DFT results

- Ge-Ge bond oxidation by HO$_{2}$⁻ in water (Ge cluster model Ge(OH)F$_{2}$-GeH$_{3}$), 3 further explicit waters, etchant at 1 mol/L, multistep oxidation: ωB97M-V/C-PCM//B3LYP-D4 (remark: this method missed its lab check; the change with temperature is unreliable; B3LYP-D4 and ωB97M-V disagree, so the saddle may be misplaced; probably too high, as this functional overestimates saddles with a long O-O bond; ωB97M-V's barriers for Ge and SiGe are far above those from measured etch rates) per-bond log10 TST rate (rate in s⁻¹) for 1 M etchant at T = 80 °C 0.3
- the aqueous cleavage of the Ge-Si bond of GeH(SiH3)(OH)-SiH3 (a cluster model of SiGe) by HF with H3O⁺, 3 further explicit waters, etchant at 1 mol/L, its parts already together, direct path with no adduct: ωB97M-V/C-PCM//B3LYP-D4 (remark: this method missed its lab check; the change with temperature is unreliable; ωB97M-V's barriers for Ge and SiGe are far above those from measured etch rates) log10 of the Eyring rate constant per bond (s⁻¹) at 80 °C and 1 M preassociated etchant -13.5
- scission of the Si-O bond of Si(C$_{2}$H$_{5}$)(CH$_{3}$)$_{2}$-OSiH$_{3}$ by water in aqueous medium, with Si(C$_{2}$H$_{5}$)(CH$_{3}$)$_{2}$-OSiH$_{3}$ a cluster model of a silylated oxide or low-k film, 3 further explicit waters, in pure water, direct path with no adduct: r2SCAN-D4/SMD//B3LYP-D4 (remark: this method missed its lab check; the change with temperature is unreliable) log10 of the per-bond transition state theory rate in s⁻¹ at 80 °C in pure H2O -7.9, log10 of the per-bond transition state theory rate in s⁻¹ at 160 °C in pure H2O -5.4
- Ga–N bond breaking in Ga(NH$_{2}$)$_{2}$(NH$_{3}$)-NHGa(NH$_{2}$)$_{2}$(NH$_{3}$) (GaN model cluster) by H$_{2}$O$_{2}$(aq) with its O–O bond retained, 3 further explicit waters, etchant at 1 mol/L, a path on which the metal first binds the new group: ωB97M-V/C-PCM//B3LYP-D4 (remark: this method missed its lab check; the change with temperature is unreliable; the metal has fewer neighbors than in many solids, so may react far more easily than its film; the metal may hold too few waters; ωB97M-V's barriers on metals are below measured ones; forms with a further bridge, which can be much lower, were left out) per-bond log10 TST rate (rate in s⁻¹) for 1 M etchant at T = 80 °C 7.2